DFT results

Within HSE06 on r2SCAN geometries, 90° Shockley partial dislocation with an Zr interstitial in Si (Fd-3m) (Burgers vector 1/6⟨112⟩, line along ⟨110⟩, glide plane (111), core structure: glide set, with the double-period reconstruction, one defect per 15.4 Å of line) (remark: the same calculation in r2SCAN missed its lab check) is found to have an E_b to the dislocation (q = +1, E_b > 0 attractive) of 0.94 eV and an E_b to the dislocation (q = 0, E_b > 0 attractive) of 1.23 eV.

Within r²SCAN, interstitial sodium at the basal 90° Shockley partial with an silicon core in SiC (P6_3mc) (4H polytype, Burgers vector 1/3⟨1-100⟩, line along ⟨11-20⟩, glide plane (0001), core structure: glide set, with the single-period reconstruction, one defect per 12.3 Å of line) (remark: this method missed its lab check in Si; the clean core has a lower form, which was corrected for) is found to have an E_b to the dislocation (q = +1, E_b > 0 attractive) of 1.93 eV.